Simulation summary

amorphous multicomponent oxide with In, Ga and Zn cations in a mole ratio of 1:2:1, Ga atom (bonded to 5 O; 3.87 Å from the defect) at interstitial H (charge -1; as H on metal; nearest metals Zn at 1.5 Å, Ga at 2.1 Å, In at 3.3 Å, Zn at 3.4 Å and Ga at 3.5 Å) | LAK on r2SCAN geometries (remark: such values missed their lab check; a learned potential made the glass; usually not the lowest form at this charge; includes a lasting rearrangement of the glass; the sign means little, as η is near 1) | gallium-71 quadrupolar coupling C_Q: 10.7 MHz
am-InGaZnO₄, Ga atom (bonded to 4 O; 2.81 Å from the defect) at an O vacancy holding one H (charge -1; as H on metal; the missing O was bonded to 2 Ga and 1 Zn; nearest metals In at 2.0 Å, In at 2.1 Å, In at 2.4 Å, Ga at 2.8 Å and Ga at 3.5 Å) | LAK on r2SCAN geometries (remark: such values missed their lab check; a learned potential made the glass; it may ionize in a larger cell; metals trap two of the electrons, and in HSE06 such forms are almost never as stable as charge +1) | gallium-71 quadrupolar coupling C_Q: 23.6 MHz
amorphous oxide of In and Ga in the atomic ratio 1:1, Ga atom (bonded to 5 O; 3.51 Å from the defect) at an O vacancy (charge 0; the missing O was bonded to 3 In and 1 Ga; nearest metals Ga at 1.7 Å, In at 2.0 Å, In at 2.5 Å, In at 2.7 Å and In at 3.2 Å) | HSE06 on r2SCAN geometries (remark: such values missed their lab check; a learned potential made the glass; it may ionize in a larger cell) | gallium-71 quadrupolar coupling C_Q: 18.7 MHz
amorphous In-Ga-Zn oxide (In:Ga:Zn = 2:2:1), Ga atom (bonded to 4 O; 3.87 Å from the defect) at interstitial H (charge -1; as H on metal; nearest metals Ga at 1.6 Å, Ga at 2.4 Å, Zn at 2.5 Å, Zn at 3.0 Å and In at 3.5 Å) | DFT (r2SCAN) (remark: such values missed their lab check; a learned potential made the glass; usually not the lowest form at this charge; includes a lasting rearrangement of the glass) | gallium-71 quadrupolar coupling C_Q: -26.1 MHz | asymmetry parameter η of the electric field gradient tensor: 0.62
amorphous oxide of In and Ga in the atomic ratio 3:1, Ga atom (neighbours O at 1.80, 1.85 and 1.88 Å; H at 1.58 Å; nearest metal In at 2.99 Å; 1.58 Å from the defect) at an O vacancy holding one H (charge -1; as H on metal; the missing O was bonded to 1 In and 2 Ga; nearest metals Ga at 1.8 Å, In at 2.0 Å, Ga at 2.7 Å, Ga at 3.0 Å and Ga at 3.5 Å) | DFT (r2SCAN) (remark: such values missed their lab check; a learned potential made the glass; it may ionize in a larger cell; metals trap two of the electrons, and in HSE06 such forms are almost never as stable as charge +1) | gallium-71 quadrupolar coupling C_Q: 14.5 MHz | asymmetry parameter η of the electric field gradient tensor: 0.65
amorphous multicomponent oxide with In, Ga and Zn cations in a mole ratio of 1:3:2, Ga atom (bonded to 5 O; 3.51 Å from the defect) at an O vacancy (charge +2; the missing O was bonded to 2 In and 1 Zn; nearest metals In at 2.2 Å, In at 2.5 Å, Zn at 2.7 Å, Ga at 3.4 Å and Ga at 3.5 Å) | DFT (r2SCAN) (remark: such values missed their lab check; a learned potential made the glass; includes a lasting rearrangement of the glass) | gallium-71 quadrupolar coupling C_Q: -9.8 MHz | asymmetry parameter η of the electric field gradient tensor: 0.64
amorphous Ga-Zn oxide (Ga:Zn = 5:1), Ga atom (neighbours O at 1.90, 1.92, 1.93, 1.95 and 2.00 Å; nearest metal Ga at 2.89 Å; 2.28 Å from the defect) at an O vacancy (charge +2; the missing O was bonded to 1 Ga and 2 Zn; nearest metals Ga at 2.3 Å, Zn at 2.9 Å, Ga at 2.9 Å, Zn at 2.9 Å and Ga at 3.3 Å) | LAK on r2SCAN geometries (remark: such values missed their lab check; a learned potential made the glass) | gallium-71 quadrupolar coupling C_Q: 24.5 MHz | asymmetry parameter η of the electric field gradient tensor: 0.42
amorphous multicomponent oxide with In, Ga and Zn cations in a mole ratio of 1:3:6, Ga atom (bonded to 4 O; 2.91 Å from the defect) at interstitial H (charge -1; as a hydroxyl; nearest metals Zn at 2.4 Å, Ga at 2.4 Å, Zn at 2.6 Å, Ga at 2.9 Å and Zn at 3.2 Å) | LAK on r2SCAN geometries (remark: such values missed their lab check; a learned potential made the glass; it may ionize in a larger cell; metals trap two of the electrons, and in HSE06 such forms are almost never as stable as charge +1) | gallium-71 quadrupolar coupling C_Q: 10.8 MHz
amorphous multicomponent oxide with In, Ga and Zn cations in a mole ratio of 2:1:1, Ga atom (bonded to 4 O at 1.85 to 1.93 Å), quenched structure 4, no defects | r2SCAN with semicore states (remark: such values missed their lab check; a learned potential made the glass) | gallium-71 quadrupolar coupling C_Q: 15.6 MHz
am-Ga₂O₃, Ga atom (bonded to 5 O; to 4 O without the defect; 2.55 Å from the defect) at interstitial H (charge +1; as a hydroxyl; nearest metals Ga at 2.4 Å, Ga at 2.5 Å, Ga at 2.6 Å, Ga at 2.6 Å and Ga at 2.7 Å) | LAK on r2SCAN geometries (remark: such values missed their lab check; a learned potential made the glass) | gallium-71 quadrupolar coupling C_Q: -21.3 MHz
amorphous multicomponent oxide with In, Ga and Zn cations in a mole ratio of 3:2:1, Ga atom (bonded to 5 O at 1.83 to 2.16 Å), quenched structure 1, no defects | LAK on r2SCAN geometries (remark: such values missed their lab check; a learned potential made the glass; the sign means little, as η is near 1) | gallium-71 quadrupolar coupling C_Q: 17.3 MHz
amorphous In-Ga oxide (In:Ga = 1:5), Ga atom (bonded to 5 O; 2.27 Å from the defect) at interstitial H (charge -1; as a hydroxyl; nearest metals Ga at 2.3 Å, Ga at 2.4 Å, In at 2.6 Å, Ga at 2.8 Å and Ga at 3.0 Å) | LAK on r2SCAN geometries (remark: such values missed their lab check; a learned potential made the glass; metals trap two of the electrons, and in HSE06 such forms are almost never as stable as charge +1) | gallium-71 quadrupolar coupling C_Q: -30.6 MHz
amorphous In-Ga-Zn oxide (In:Ga:Zn = 5:1:3), Ga atom (bonded to 4 O; 2.92 Å from the defect) at an O vacancy holding two H (charge +2; as one H on metal and a hydroxyl; the missing O was bonded to 3 In and 1 Ga; nearest metals Ga at 1.8 Å, In at 2.3 Å, In at 2.3 Å, In at 2.3 Å and In at 3.5 Å) | DFT (r2SCAN) (remark: such values missed their lab check; a learned potential made the glass) | gallium-71 quadrupolar coupling C_Q: 7.6 MHz | asymmetry parameter η of the electric field gradient tensor: 0.16
amorphous In-Ga-Zn oxide (In:Ga:Zn = 10:1:1), Ga atom (bonded to 4 O; 3.60 Å from the defect) at an O vacancy holding two H (charge 0; as two H on metals; the missing O was bonded to 2 In, 1 Ga and 1 Zn; nearest metals Ga at 2.2 Å, Zn at 2.2 Å, In at 2.2 Å, In at 2.3 Å and In at 3.6 Å) | LAK on r2SCAN geometries (remark: such values missed their lab check; a learned potential made the glass) | gallium-71 quadrupolar coupling C_Q: -15.1 MHz
amorphous multicomponent oxide with In, Ga and Zn cations in a mole ratio of 5:1:6, Ga atom (with a share of the trapped electrons; neighbours O at 1.96, 1.97 and 1.99 Å; nearest metal Zn at 2.54 Å; 1.52 Å from the defect) at an O vacancy (charge 0; the missing O was bonded to 1 In, 1 Ga and 1 Zn; nearest metals Ga at 1.5 Å, Zn at 1.7 Å, In at 2.4 Å, Zn at 3.2 Å and In at 3.7 Å) | LAK on r2SCAN geometries (remark: such values missed their lab check; a learned potential made the glass) | gallium-71 quadrupolar coupling C_Q: -23.1 MHz | asymmetry parameter η of the electric field gradient tensor: 0.85
amorphous multicomponent oxide with In, Ga and Zn cations in a mole ratio of 3:1:2, Ga atom (bonded to 4 O at 1.82 to 1.93 Å), quenched structure 2, no defects | HSE06 on r2SCAN geometries (remark: such values missed their lab check; a learned potential made the glass) | gallium-71 quadrupolar coupling C_Q: 22.3 MHz
amorphous oxide of Ga and Zn in the atomic ratio 1:2, Ga atom (bonded to 4 O at 1.81 to 1.92 Å), quenched structure 2, no defects | r2SCAN with semicore states (remark: such values missed their lab check; a learned potential made the glass) | gallium-71 quadrupolar coupling C_Q: 24.5 MHz
amorphous oxide of In and Ga in the atomic ratio 2:1, Ga atom (bonded to 5 O; 2.49 Å from the defect) at interstitial H (charge +1; as a hydroxyl; nearest metals Ga at 2.5 Å, Ga at 2.6 Å, In at 2.7 Å, In at 2.8 Å and In at 2.9 Å) | HSE06 on r2SCAN geometries (remark: such values missed their lab check; a learned potential made the glass) | gallium-71 quadrupolar coupling C_Q: 10.5 MHz